Calculated properties

a-InZnO (In:Zn = 1:2), O atom (bonded to 4 Zn; 3.35 Å from the defect) at an O vacancy (charge 0; the missing O was bonded to 1 In and 2 Zn; nearest metals Zn at 1.6 Å, Zn at 1.6 Å, In at 1.9 Å, Zn at 3.3 Å and Zn at 3.4 Å) | r²SCAN (remark: not checked against measurements; a learned potential made the glass; with the core hole its sign may differ) | O 1s XPS binding energy shift (initial-state approximation) referenced to the mean of all O sites in the defect-free film: 0.14 eV | initial-state oxygen 1s core-electron binding energy minus that of the same atom without the defect: -0.02 eV
a-GaZnO (Ga:Zn = 1:2), O atom (bonded to 4 Zn; 3.34 Å from the defect) at interstitial H (charge +1; as a hydroxyl; nearest metals Zn at 2.3 Å, Zn at 2.4 Å, Ga at 2.6 Å, Zn at 2.7 Å and Zn at 3.1 Å) | r²SCAN (remark: not checked against measurements; a learned potential made the glass; includes a lasting rearrangement of the glass; without the cell's charged background, about 0.2 eV higher per unit of positive charge; with the core hole its sign may differ) | O 1s XPS binding energy shift (initial-state approximation) referenced to the mean of all O sites in the defect-free film: -0.05 eV | initial-state oxygen 1s core-electron binding energy minus that of the same atom without the defect: 0.13 eV
amorphous mixed oxide of indium, gallium and zinc in the atomic proportions 1:1:2, O atom (bonded to 3 In and 1 Zn; 2.99 Å from the defect) at interstitial H (charge -1; as H on metal; nearest metals Zn at 1.7 Å, Zn at 1.8 Å, Zn at 2.8 Å, Zn at 3.0 Å and In at 3.0 Å) | r²SCAN (remark: not checked against measurements; a learned potential made the glass; usually not the lowest form at this charge; without the cell's charged background, about 0.2 eV higher per unit of positive charge; with the core hole its sign may differ) | O 1s XPS binding energy shift (initial-state approximation) referenced to the mean of all O sites in the defect-free film: -0.27 eV | initial-state oxygen 1s core-electron binding energy minus that of the same atom without the defect: -0.15 eV
amorphous In-Zn oxide (In:Zn = 2:1), O atom (bonded to 3 In and 1 Zn; 3.07 Å from the defect) at an O vacancy (charge +2; the missing O was bonded to 3 In; nearest metals In at 2.1 Å, In at 2.5 Å, In at 2.8 Å, Zn at 3.0 Å and Zn at 3.3 Å) | r²SCAN (remark: not checked against measurements; a learned potential made the glass; includes a lasting rearrangement of the glass; without the cell's charged background, about 0.2 eV higher per unit of positive charge; with the core hole its sign may differ) | O 1s XPS binding energy shift (initial-state approximation) referenced to the mean of all O sites in the defect-free film: -0.05 eV | initial-state oxygen 1s core-electron binding energy minus that of the same atom without the defect: 0.23 eV
amorphous mixed oxide of indium, gallium and zinc in the atomic proportions 5:1:6, O atom (bonded to 2 In and 2 Zn; 3.06 Å from the defect) at an O vacancy holding one H (charge +1; as H on metal; the missing O was bonded to 4 Zn; nearest metals Zn at 1.9 Å, Zn at 1.9 Å, Zn at 1.9 Å, Zn at 2.2 Å and Ga at 3.4 Å) | r²SCAN (remark: not checked against measurements; a learned potential made the glass; without the cell's charged background, about 0.2 eV higher per unit of positive charge; with the core hole its sign may differ) | O 1s XPS binding energy shift (initial-state approximation) referenced to the mean of all O sites in the defect-free film: 0.18 eV | initial-state oxygen 1s core-electron binding energy minus that of the same atom without the defect: 0.04 eV
a-GaZnO (Ga:Zn = 5:1), O atom (neighbours Ga at 1.82 Å (which has 4 O), Ga at 1.85 Å (3 O), Ga at 1.86 Å (5 O); 2.46 Å from the defect) at an O vacancy holding one H (charge -1; as H on metal; the missing O was bonded to 3 Ga; nearest metals Ga at 1.5 Å, Ga at 1.5 Å, Ga at 1.8 Å, Ga at 3.3 Å and Ga at 3.5 Å) | r²SCAN (remark: not checked against measurements; a learned potential made the glass; metals trap two of the electrons; without the cell's charged background, about 0.2 eV higher per unit of positive charge; with the core hole its sign may differ) | O 1s XPS binding energy shift (initial-state approximation) referenced to the mean of all O sites in the defect-free film: -0.26 eV | initial-state oxygen 1s core-electron binding energy minus that of the same atom without the defect: -0.47 eV
a-InZnO (In:Zn = 1:3), O atom (bonded to 4 Zn; 3.06 Å from the defect) at interstitial H (charge -1; as H on metal; nearest metals Zn at 1.6 Å, Zn at 1.7 Å, Zn at 2.7 Å, In at 2.9 Å and Zn at 3.2 Å) | r²SCAN (remark: not checked against measurements; a learned potential made the glass; usually not the lowest form at this charge; includes a lasting rearrangement of the glass; without the cell's charged background, about 0.2 eV higher per unit of positive charge; with the core hole its sign may differ) | O 1s XPS binding energy shift (initial-state approximation) referenced to the mean of all O sites in the defect-free film: -0.04 eV | initial-state oxygen 1s core-electron binding energy minus that of the same atom without the defect: -0.15 eV
low-density a-InGaZnO4 (ρ = 5.24 g/cm³), O atom (bonded to 2 In and 2 Zn; to 1 In, 1 Ga and 2 Zn without the defect; 3.17 Å from the defect) at an O vacancy with one H 4.2 Å away (charge -1; as H on metal; the missing O was bonded to 2 In and 1 Zn; the metals nearest to the vacant site are In at 1.6 Å, In at 1.8 Å, Zn at 2.2 Å, Zn at 2.6 Å and In at 3.4 Å) | r²SCAN (remark: not checked against measurements; a learned potential made the glass; metals trap two of the electrons, and in HSE06 such forms are almost never as stable as charge +1; without the cell's charged background, about 0.2 eV higher per unit of positive charge; with the core hole its sign may differ) | O 1s XPS binding energy shift (initial-state approximation) referenced to the mean of all O sites in the defect-free film: 0.06 eV | initial-state oxygen 1s core-electron binding energy minus that of the same atom without the defect: 0.33 eV
amorphous In-Ga oxide (In:Ga = 2:1), O atom (bonded to 4 In; 3.56 Å from the defect) at an O vacancy (charge +2; the missing O was bonded to 2 In and 1 Ga; nearest metals Ga at 2.0 Å, In at 2.0 Å, In at 2.5 Å, In at 3.4 Å and In at 3.4 Å) | r²SCAN (remark: not checked against measurements; a learned potential made the glass; without the cell's charged background, about 0.2 eV higher per unit of positive charge; with the core hole its sign may differ) | O 1s XPS binding energy shift (initial-state approximation) referenced to the mean of all O sites in the defect-free film: 0.35 eV | initial-state oxygen 1s core-electron binding energy minus that of the same atom without the defect: -0.12 eV
Ga2O3 in the amorphous phase, O atom (neighbours Ga at 1.83 Å (which has 4 O), Ga at 1.88 Å (5 O), Ga at 2.03 Å (5 O)), melt-quench model no. 5, without defects | r²SCAN (remark: not checked against measurements; a learned potential made the glass) | O 1s XPS binding energy shift (initial-state approximation) referenced to the mean of all O sites in the defect-free film: -0.18 eV
a-InGaO (In:Ga = 1:5), O atom (bonded to 1 In and 2 Ga; 3.36 Å from the defect) at interstitial H (charge -1; as a hydroxyl; nearest metals Ga at 2.6 Å, Ga at 2.6 Å, Ga at 2.8 Å, Ga at 2.8 Å and In at 3.0 Å) | r²SCAN (remark: not checked against measurements; a learned potential made the glass; the structure isn't a minimum in HSE06; metals trap two of the electrons, and in HSE06 such forms are almost never as stable as charge +1; includes a lasting rearrangement of the glass; without the cell's charged background, about 0.2 eV higher per unit of positive charge; with the core hole its sign may differ) | O 1s XPS binding energy shift (initial-state approximation) referenced to the mean of all O sites in the defect-free film: -0.10 eV | initial-state oxygen 1s core-electron binding energy minus that of the same atom without the defect: 0.47 eV
a-InZnO (In:Zn = 1:5), O atom (bonded to 4 Zn; 3.36 Å from the defect) at an O vacancy (charge 0; the missing O was bonded to 4 Zn; nearest metals Zn at 1.6 Å, Zn at 1.7 Å, Zn at 1.8 Å, Zn at 2.0 Å and Zn at 3.4 Å) | r²SCAN (remark: not checked against measurements; a learned potential made the glass; with the core hole its sign may differ) | O 1s XPS binding energy shift (initial-state approximation) referenced to the mean of all O sites in the defect-free film: -0.02 eV | initial-state oxygen 1s core-electron binding energy minus that of the same atom without the defect: 0.01 eV
amorphous In-Ga-Zn oxide (In:Ga:Zn = 3:1:2), O atom (bonded to 1 In, 1 Ga and 1 Zn; 3.09 Å from the defect) at an O vacancy holding two H (charge 0; as two H on metals; the missing O was bonded to 2 In, 1 Ga and 1 Zn; nearest metals In at 2.0 Å, In at 2.2 Å, Ga at 2.3 Å, Zn at 2.8 Å and Ga at 3.3 Å) | r²SCAN (remark: not checked against measurements; a learned potential made the glass; includes a lasting rearrangement of the glass; with the core hole its sign may differ) | O 1s XPS binding energy shift (initial-state approximation) referenced to the mean of all O sites in the defect-free film: 0.12 eV | initial-state oxygen 1s core-electron binding energy minus that of the same atom without the defect: 0.17 eV
a-InGaO (In:Ga = 1:1), O atom (bonded to 1 In and 2 Ga; 3.81 Å from the defect) at an O vacancy (charge +2; the missing O was bonded to 1 In and 2 Ga; nearest metals In at 2.2 Å, Ga at 2.4 Å, Ga at 2.8 Å, In at 2.9 Å and In at 3.4 Å) | r²SCAN (remark: not checked against measurements; a learned potential made the glass; includes a lasting rearrangement of the glass; without the cell's charged background, about 0.2 eV higher per unit of positive charge; with the core hole its sign may differ) | O 1s XPS binding energy shift (initial-state approximation) referenced to the mean of all O sites in the defect-free film: -0.45 eV | initial-state oxygen 1s core-electron binding energy minus that of the same atom without the defect: -0.02 eV
a-InZnO (In:Zn = 5:1), O atom (bonded to 3 In and 1 Zn; 2.68 Å from the defect) at an O vacancy with one H 2.3 Å away (charge -1; as H on metal; the missing O was bonded to 1 In and 2 Zn; the metals nearest to the vacant site are Zn at 1.5 Å, Zn at 1.6 Å, In at 1.8 Å, In at 3.0 Å and In at 3.7 Å) | r²SCAN (remark: not checked against measurements; a learned potential made the glass; it may ionize in a larger cell; metals trap two of the electrons, and in HSE06 such forms are almost never as stable as charge +1; without the cell's charged background, about 0.2 eV higher per unit of positive charge; with the core hole its sign may differ) | O 1s XPS binding energy shift (initial-state approximation) referenced to the mean of all O sites in the defect-free film: 0.14 eV | initial-state oxygen 1s core-electron binding energy minus that of the same atom without the defect: -0.16 eV
amorphous mixed oxide of indium, gallium and zinc in the atomic proportions 2:1:2, O atom (bonded to 2 In, 1 Ga and 1 Zn; 3.80 Å from the defect) at an O vacancy with one H 2.9 Å away (charge -1; as H on metal; the missing O was bonded to 2 Ga and 1 Zn; the metals nearest to the vacant site are In at 2.1 Å, In at 2.1 Å, Zn at 2.2 Å, Zn at 3.3 Å and Ga at 3.4 Å) | r²SCAN (remark: not checked against measurements; a learned potential made the glass; it may ionize in a larger cell; metals trap two of the electrons, and in HSE06 such forms are almost never as stable as charge +1; includes a lasting rearrangement of the glass; without the cell's charged background, about 0.2 eV higher per unit of positive charge; with the core hole its sign may differ) | O 1s XPS binding energy shift (initial-state approximation) referenced to the mean of all O sites in the defect-free film: 0.07 eV | initial-state oxygen 1s core-electron binding energy minus that of the same atom without the defect: -0.07 eV
amorphous mixed oxide of indium, gallium and zinc in the atomic proportions 3:2:1, O atom (bonded to 3 Ga; 3.88 Å from the defect) at an O vacancy holding two H (charge 0; as two H on metals; the missing O was bonded to 1 In, 1 Ga and 1 Zn; nearest metals Ga at 1.8 Å, Zn at 1.9 Å, In at 2.2 Å, Ga at 3.2 Å and Ga at 3.5 Å) | r²SCAN (remark: not checked against measurements; a learned potential made the glass; with the core hole its sign may differ) | O 1s XPS binding energy shift (initial-state approximation) referenced to the mean of all O sites in the defect-free film: 0.65 eV | initial-state oxygen 1s core-electron binding energy minus that of the same atom without the defect: -0.03 eV
amorphous mixed oxide of indium, gallium and zinc in the atomic proportions 1:1:4, O atom (bonded to 1 In, 1 Ga and 1 Zn; 2.81 Å from the defect) at an O vacancy holding one H (charge +1; as H on metal; the missing O was bonded to 1 In and 3 Zn; nearest metals Zn at 1.8 Å, Zn at 1.8 Å, Zn at 2.0 Å, In at 2.4 Å and Ga at 3.6 Å) | r²SCAN (remark: not checked against measurements; a learned potential made the glass; without the cell's charged background, about 0.2 eV higher per unit of positive charge; with the core hole its sign may differ) | O 1s XPS binding energy shift (initial-state approximation) referenced to the mean of all O sites in the defect-free film: -0.30 eV | initial-state oxygen 1s core-electron binding energy minus that of the same atom without the defect: 0.15 eV
amorphous In-Ga-Zn oxide (In:Ga:Zn = 1:3:6), O atom (bonded to 2 Ga and 1 Zn; 3.81 Å from the defect) at interstitial H (charge +1; as a hydroxyl; nearest metals Ga at 2.4 Å, Zn at 2.6 Å, Zn at 2.6 Å, Ga at 2.8 Å and Zn at 3.1 Å) | r²SCAN (remark: not checked against measurements; a learned potential made the glass; without the cell's charged background, about 0.2 eV higher per unit of positive charge; with the core hole its sign may differ) | O 1s XPS binding energy shift (initial-state approximation) referenced to the mean of all O sites in the defect-free film: 0.00 eV | initial-state oxygen 1s core-electron binding energy minus that of the same atom without the defect: 0.09 eV
amorphous In-Ga-Zn oxide (In:Ga:Zn = 3:1:1), O atom (bonded to 2 In and 1 Ga; 3.66 Å from the defect) at an O vacancy (charge +2; the missing O was bonded to 2 In and 1 Ga; nearest metals Ga at 2.1 Å, In at 2.2 Å, In at 2.3 Å, In at 3.1 Å and Zn at 3.4 Å) | r²SCAN (remark: not checked against measurements; a learned potential made the glass; without the cell's charged background, about 0.2 eV higher per unit of positive charge; with the core hole its sign may differ) | O 1s XPS binding energy shift (initial-state approximation) referenced to the mean of all O sites in the defect-free film: -0.23 eV | initial-state oxygen 1s core-electron binding energy minus that of the same atom without the defect: -0.29 eV
a-GaZnO (Ga:Zn = 1:5), O atom (bonded to 3 Zn; 3.97 Å from the defect) at an O vacancy holding two H (charge +2; as one H on metal and a hydroxyl; the missing O was bonded to 2 Ga and 1 Zn; nearest metals Ga at 1.7 Å, Zn at 2.0 Å, Ga at 2.9 Å, Zn at 3.0 Å and Ga at 3.3 Å) | r²SCAN (remark: not checked against measurements; a learned potential made the glass; without the cell's charged background, about 0.2 eV higher per unit of positive charge; with the core hole its sign may differ) | O 1s XPS binding energy shift (initial-state approximation) referenced to the mean of all O sites in the defect-free film: -0.26 eV | initial-state oxygen 1s core-electron binding energy minus that of the same atom without the defect: 0.28 eV
amorphous mixed oxide of indium, gallium and zinc in the atomic proportions 10:1:1, O atom (bonded to 3 In; 3.56 Å from the defect) at an O vacancy with one H 3.6 Å away (charge -1; as H on metal; the missing O was bonded to 3 In and 1 Zn; the metals nearest to the vacant site are In at 1.7 Å, In at 2.0 Å, In at 2.3 Å, In at 3.5 Å and In at 3.9 Å) | r²SCAN (remark: not checked against measurements; a learned potential made the glass; it may ionize in a larger cell; metals trap two of the electrons, and in HSE06 such forms are almost never as stable as charge +1; without the cell's charged background, about 0.2 eV higher per unit of positive charge; with the core hole its sign may differ) | O 1s XPS binding energy shift (initial-state approximation) referenced to the mean of all O sites in the defect-free film: -0.62 eV | initial-state oxygen 1s core-electron binding energy minus that of the same atom without the defect: 0.05 eV
amorphous mixed oxide of indium, gallium and zinc in the atomic proportions 1:4:1, O atom (bonded to 1 In and 3 Ga; 3.14 Å from the defect) at an O vacancy (charge +2; the missing O was bonded to 1 In and 2 Ga; nearest metals Ga at 2.6 Å, In at 2.6 Å, Ga at 2.8 Å, Ga at 3.0 Å and Ga at 3.2 Å) | r²SCAN (remark: not checked against measurements; a learned potential made the glass; without the cell's charged background, about 0.2 eV higher per unit of positive charge; with the core hole its sign may differ) | O 1s XPS binding energy shift (initial-state approximation) referenced to the mean of all O sites in the defect-free film: 0.17 eV | initial-state oxygen 1s core-electron binding energy minus that of the same atom without the defect: 0.19 eV
amorphous mixed oxide of indium, gallium and zinc in the atomic proportions 2:1:3, O atom (bonded to 1 In, 1 Ga and 2 Zn; 3.22 Å from the defect) at an O vacancy (charge 0; the missing O was bonded to 2 In and 1 Zn; nearest metals Zn at 1.3 Å, In at 2.1 Å, In at 2.2 Å, Ga at 2.9 Å and Ga at 3.0 Å) | r²SCAN (remark: not checked against measurements; a learned potential made the glass; with the core hole its sign may differ) | O 1s XPS binding energy shift (initial-state approximation) referenced to the mean of all O sites in the defect-free film: -0.07 eV | initial-state oxygen 1s core-electron binding energy minus that of the same atom without the defect: -0.16 eV